First-principles data

PET-OMat-S (machine-learned potential) run on tetragonal ZnFeO2 in P4/mmm, no. 123 finished: lowest zone-centre optic mode frequency (negative when imaginary) = 115.2 cm⁻¹
PET-MAD-S 1.6 (machine-learned potential) run on B1 LiCl, -2% strain applied along the [111] axis finished: lowest zone-centre optic mode frequency (negative when imaginary) = 196.2 cm⁻¹
MACE-MPA-0 (machine-learned potential) run on orthorhombic Hf4O7Te in Pmm2, no. 25 finished: lowest zone-centre optic mode frequency (negative when imaginary) = -105.6 cm⁻¹
MACE-MPA-0 (machine-learned potential) run on Mg2Cu2SiGeO8 in Imm2 finished: lowest zone-centre optic mode frequency (negative when imaginary) = 96.55 cm⁻¹
CHGNet 0.3.0 (machine-learned potential) run on tetragonal ordered Zr0.5Ti0.5O2 in I-4m2, no. 119, ε = +3% along [001], all other strain components zero finished: lowest zone-centre optic mode frequency (negative when imaginary) = -229.3 cm⁻¹
PBEsol run on rhombohedral IrCo3GeSi3 in R3, no. 146 finished: lowest zone-centre optic mode frequency (negative when imaginary) = 137.8 cm⁻¹
PBE run on dhcp Al in P63/mmc, +1.5% shear strain between [1-100] and [11-20] finished: lowest zone-centre optic mode frequency (negative when imaginary) = 79.59 cm⁻¹
PBE+D3(BJ) run on gamma-In2S3 in P-3m1, no. 164 finished: lowest zone-centre optic mode frequency (negative when imaginary) = -90.33 cm⁻¹
PBEsol run on orthorhombic NaNbO3 in Pnma, no. 62 finished: lowest zone-centre optic mode frequency (negative when imaginary) = -154.8 cm⁻¹, direction-averaged optical dielectric constant = 6.282, mean long-wavelength refractive index = 2.506
PET-OMAD-S (machine-learned potential) run on rhombohedral In3Al4As3Sb4 in R3m, no. 160 finished: lowest zone-centre optic mode frequency (negative when imaginary) = 22.77 cm⁻¹
PBE+D3 run on InN, pressure: 3 GPa finished: lowest zone-centre optic mode frequency (negative when imaginary) = 77.22 cm⁻¹
PBE run on CaH2O2, atomically thin sheet, in-plane strain: -3%, biaxial finished: lowest zone-centre optic mode frequency (negative when imaginary) = 241.8 cm⁻¹